r2SCAN+rVV10 gives CrSnF8 (space group Cmmm) (remark: the magnetic order is undecided) a highest magnetic moment on any atom of 1.59 μB, a volume magnetization μ0M of 0.20 T and a magnetic energy difference ΔE = E_other − EFM (lowest-energy other order) of 0.0 meV per magnetic atom. DFT (r2SCAN) gives Mn3Al2Si4 (space group C222) a highest magnetic moment on any atom of 1.01 μB, a volume magnetization μ0M of 0.00 T and a magnetic energy difference ΔE = E_other − EFM (lowest-energy other order) of -23 meV per magnetic atom.